Computed values

We ran optB88-vdW//rev-vdW-DF2 on the elementary step NiCl$_{2}$* + Zn* → NiCl* + ZnCl* on Ni(111) (remark: this method puts whole depositions too far uphill) and found that its ΔE$_{r}$ (each adsorbed species calculated separately) is 0.33 eV.
When the reaction Al(acac)(CH3)* → Al(acac)* + CH3* on Al/Ru-terminated RuAl(110) (acac: acetylacetonate) is calculated with RPBE//rev-vdW-DF2 (remark: this method puts whole depositions too far uphill), the ΔE$_{r}$ (each adsorbed species calculated separately) is -0.53 eV.
When the reaction HfH(cyclo[CCHCHCHCH])(Cp)* → Hf(cyclo[CCHCHCHCH])(Cp)* + H* on Hf/N-terminated HfN(100) is calculated with r²SCAN+rVV10//rev-vdW-DF2 (remark: this method puts whole depositions too far uphill), the ΔE$_{r}$ (each adsorbed species calculated separately) is 0.66 eV.
When the reaction Rh(acac)(CO)2* + O* → Rh(CO)2* + CH3C(O)2CHC(CH3)O* on Rh(100) (acac: acetylacetonate) is calculated with rev-vdW-DF2 (remark: this method puts whole depositions too far uphill), the ΔE$_{r}$ (each adsorbed species calculated separately) is 0.72 eV.
When the reaction SiH2Cl2 → SiH2Cl* + Cl* (dissociative adsorption) on clean Ta(110) (1.23 nm² supercell) is calculated with RPBE//r²SCAN+rVV10 (remark: not checked against measurements; other bonds change too), the reaction energy relative to the separated reactants is -4.43 eV.
When F atom transfer from adsorbed AlHF to the Al-terminated NiAl(100) surface, leaving AlH* is calculated with optB88-vdW//rev-vdW-DF2 (remark: this method puts whole depositions too far uphill), the ΔE$_{r}$ (each adsorbed species calculated separately) is -0.34 eV.
When O$_{2}$* dissociation to 2 O* on Cp/Ir(111) at 1.2 Cp/nm² (supercell area of 1.61 nm²) is calculated with r²SCAN+rVV10//rev-vdW-DF2 (remark: not checked against measurements), the ΔE$_{r}$ (each adsorbed species calculated separately) is -2.48 eV.
We ran RPBE//r²SCAN+rVV10 on the etch step H(g) → H (on the site's neighbour Si), with the surface's Ge-Si parted (the first reaction of H• near the Si-Si back bond of (*GeH)(*Si)2SiH) on Si0.5Ge0.5(100)-(2×1), with one H on each dimer atom (near the site: one Si that starts bonded to Si at 2.35, Ge at 2.38, Ge at 2.40 and Ge at 2.41 Å, 1.22 nm² cell) (remark: not checked against measurements; one random arrangement of the alloy) and found that its reaction energy from separated reactants to product is -1.13 eV.
When acac dissociation from adsorbed Al(acac)(CH$_{3}$)$_{2}$ to Al(CH$_{3}$)$_{2}$* + acac* on Ru(10$\bar{1}$1) (acac: acetylacetonate) is calculated with rev-vdW-DF2 (remark: this method puts whole depositions too far uphill), the ΔE$_{r}$ (each adsorbed species calculated separately) is 0.58 eV.
When the elementary step SiI$_{2}$CH$_{3}$* → SiICH$_{3}$* + I* on the Si-terminated ZrSi$_{2}$(021) surface, axes c < a < b is calculated with RPBE//rev-vdW-DF2 (remark: not checked against measurements), the ΔE$_{r}$ (each adsorbed species calculated separately) is -0.90 eV.
When the reaction SiN(C(CH3)(NCH(CH3)2))(CH(CH3)2)* → iPr-amd* + Si* on Ni/Si-terminated NiSi(010) (axes b < a < c) (iPr-amd: N,N'-diisopropylacetamidinate) is calculated with rev-vdW-DF2 (remark: not checked against measurements; the surface itself rearranges), the ΔE$_{r}$ (each adsorbed species calculated separately) is -0.24 eV.
When the dissociation of adsorbed CoF$_{2}$ into adsorbed CoF and F on the Co/Si-terminated CoSi$_{2}$(110) surface is calculated with optB88-vdW//rev-vdW-DF2 (remark: this method puts whole depositions too far uphill), the ΔE$_{r}$ (each adsorbed species calculated separately) is -0.89 eV.
We ran optB88-vdW//rev-vdW-DF2 on the reaction Al(Me-amd)I2* → Al(Me-amd)I* + I* on Al/Cu-terminated θ-CuAl2(101) (Me-amd: N,N'-dimethylacetamidinate) (remark: this method puts whole depositions too far uphill) and found that its ΔE$_{r}$ (each adsorbed species calculated separately) is -0.08 eV.
We ran rev-vdW-DF2 on the reaction CH3O* → CH3* + O* on Al-terminated Ni2Al3(10-11) (remark: not checked against measurements) and found that its ΔE$_{r}$ (each adsorbed species calculated separately) is -1.54 eV.
When the reaction Hf(MeCp)* → Hf* + (MeCp)* on Si-terminated HfSi(210) (axes b < c < a) is calculated with RPBE//rev-vdW-DF2 (remark: this method puts whole depositions too far uphill), the ΔE$_{r}$ (each adsorbed species calculated separately) is 1.75 eV.
We ran RPBE//rev-vdW-DF2 on the reaction Pt(CH3)(CO)2* → Pt(CH3)(CO)* + CO* on Pt(111) (remark: this method puts whole depositions too far uphill; a ligand is bound by another atom than usual) and found that its ΔE$_{r}$ (each adsorbed species calculated separately) is -0.37 eV.
When the reaction Si-H* + SiH3Me → Si-SiH2Me* + H2 (ligand exchange on a hydrogen-ended surface) on Si(100)-(2×1), with one H on each dimer atom (1.18 nm² cell) is calculated with HSE06-D3(BJ)//r²SCAN+rVV10 (remark: not checked against measurements; a state may be no true minimum), the energy of the adsorbed products relative to the separated reactants, prior to desorption is -0.38 eV and the ΔE$_{des}$ (gaseous product) is 0.07 eV.
When the reaction MoI$_{4}$* + SiCl$_{3}$* → MoI$_{3}$* + SiCl$_{3}$I* on tetragonal MoSi$_{2}$(110) with a mixed Mo/Si termination is calculated with rev-vdW-DF2 (remark: this method puts whole depositions too far uphill), the ΔE$_{r}$ (each adsorbed species calculated separately) is 0.77 eV.
When the etch step (*Ge)SiI3 → *GeI + SiI2(g) (SiI2 leaving) on (111) surface of germanium with every outermost atom terminated by a single hydrogen atom (cell area 1.25 nm²) is calculated with r²SCAN+rVV10 (remark: not checked against measurements), the ΔE (adsorbed products, before desorption) is 1.08 eV.
We ran optB88-vdW//rev-vdW-DF2 on the reaction Ti(CH3)* → Ti* + CH3* on Si/Ti-terminated C54-TiSi2(131) (axes a < b < c) (remark: this method puts whole depositions too far uphill) and found that its ΔE$_{r}$ (each adsorbed species calculated separately) is 0.44 eV.
When the reaction AlH2(N(CH3)3)* → AlH(N(CH3)3)* + H* on Al/Cu-terminated η2-CuAl(001) (axes b < c < a) is calculated with r²SCAN+rVV10//rev-vdW-DF2 (remark: this method puts whole depositions too far uphill), the ΔE$_{r}$ (each adsorbed species calculated separately) is 0.28 eV.
We ran r²SCAN+rVV10//rev-vdW-DF2 on the decomposition of adsorbed Ta(NH$_{2}$)I$_{3}$ to adsorbed Ta(NH)I$_{3}$ and adsorbed H on the nitrogen-terminated (10$\bar{1}$1) face of ε-TaN (remark: this method puts whole depositions too far uphill; a pose with a barely broken bond is lower) and found that its ΔE$_{r}$ (each adsorbed species calculated separately) is 0.00 eV.
We ran r²SCAN+rVV10 on the reaction Ga-O + NH3 → Ga-NH2 + H-O of one molecule with one Ga-O bond in Ga$_{2}$O$_{3}$ in the amorphous state (one typical bond, r = 1.88 Å, θ(Ga–O–Ga) = 123°/136° to it, nearest neighbors of attacked Ga: 4 O, of leaving O: 3 Ga) (remark: this method missed its lab check on reaction energies; a learned potential made the glass; other bonds change too; the search is unsure in glasses with a metal; the attacked bond doesn't fully break) and found that its E(product) − E(empty glass) − E(free molecule) is 0.38 eV.
When F atom transfer from adsorbed SiF$_{3}$I to the Si-terminated Mo$_{5}$Si$_{3}$(110) surface, leaving SiF$_{2}$I* is calculated with optB88-vdW//rev-vdW-DF2 (remark: not checked against measurements), the ΔE$_{r}$ (each adsorbed species calculated separately) is -0.61 eV.